DFT results

| crystal | system | theory | remark | result |
|---|---|---|---|---|
| amorphous oxide with a metal composition of In:Ga:Zn = 1:4:1 | O atom (bonded to 2 Ga and 1 Zn; 3.91 Å from the defect) at interstitial H (charge -1; as a hydroxyl; nearest metals Ga at 2.3 Å, Ga at 2.4 Å, Ga at 2.6 Å, Ga at 2.7 Å and Ga at 2.8 Å) | LAK on r2SCAN geometries | such values missed their lab check; a learned potential made the glass; metals trap two of the electrons, and in HSE06 such forms are almost never as stable as charge +1; includes a lasting rearrangement of the glass | nuclear quadrupole coupling constant C_Q of ¹⁷O 5.30 MHz |
| an extra Mo atom in amorphous Y2O3 | charge 0, mean over cells' lowest sites | HSE06 on r2SCAN geometries | not checked against measurements; a learned potential made the glass; charge or spin leaves the guest in some cells; the glass settled further in some cells | solution energy relative to a free Mo atom -1.49 eV |
| amorphous Ga₂O₃ | O atom (bonded to 3 Ga at 1.83 to 2.01 Å) (the 2nd highest in coupling of 5 such), no defects, quench #6 | r2SCAN with semicore states | such values missed their lab check; a learned potential made the glass | nuclear quadrupole coupling constant C_Q of ¹⁷O 6.30 MHz |
| amorphous InGaZnO₄ | O atom (bonded to 1 In, 1 Ga and 1 Zn; 3.56 Å from the defect) at an O vacancy with one H 2.1 Å away (charge -1; as H on metal; the missing O was bonded to 1 Ga and 2 Zn; the metals nearest to the vacant site are Zn at 1.4 Å, Ga at 1.6 Å, Zn at 2.8 Å, Zn at 3.4 Å and Zn at 3.6 Å) | HSE06 on r2SCAN geometries | such values missed their lab check; a learned potential made the glass; metals trap two of the electrons, and in HSE06 such forms are almost never as stable as charge +1 | nuclear quadrupole coupling constant C_Q of ¹⁷O 5.21 MHz |
| rhombohedral LaAlO₃ | vacancy–N complex (V(O)–N(O)), most stable configuration of each charge state | r2SCAN | rough, as the host's stress is far from linear; not checked against measurements | relaxation volume of the defect with charge -1, electron chemical potential at the VBM 1.4 Å^3; V_rel (q = -1, EF = CBM) 2.3 Å^3; change in formation energy per unit tensile biaxial strain in the (001) plane for charge state -1 with the Fermi level at the valence band maximum -1 meV/%; dE_f/dε for uniaxial stress ∥ [100] (ε > 0 in tension, q = -1, EF = E_VBM, min. over orientations) -74 meV/%; strain coefficient of the formation energy (tension positive) for uniaxial loading along [100] with free lateral relaxation, most positive over orientations, charge -1, Fermi level at EV 44 meV/% |
| non-crystalline Ga-Zn oxide of metal composition Ga:Zn = 1:2 | Zn atom (bonded to 4 O; 3.98 Å from the defect) at an O vacancy holding two H (charge +2; as one H on metal and a hydroxyl; the missing O was bonded to 1 Ga and 3 Zn; nearest metals Ga at 1.7 Å, Zn at 2.3 Å, Zn at 2.8 Å, Zn at 3.0 Å and Zn at 3.4 Å) | LAK on r2SCAN geometries | such values missed their lab check; a learned potential made the glass | QCC C_Q for Zn-67 -27.2 MHz |
| α-quartz SiO₂(10-10) surface with 7.6 vicinal Si-OH groups per nm² | etch step (*O)2SiF2 + H2O(g) → (*O)SiF2(OH) + *OH (H2O breaking the Si-O back bond; once the site has reacted with 1 HF), supercell cross-section 1.31 nm² | r2SCAN+rVV10 | - | E_HOMO − E_vac of the slab before reaction -8.29 eV; lowest unoccupied level of the slab relative to the vacuum level before reaction -2.08 eV; dipole change Δμ per cell along the outward surface normal (TS minus starting surface) -0.11 e Å |
| reaction tmeda* → CH3N(CH3)CH2CH2* + N(CH3)2* on Al-terminated Ni2Al3(10-11) | tmeda: tetramethylethylenediamine | rev-vdW-DF2 | not checked against measurements | ΔE_rxn (species adsorbed separately) -1.93 eV |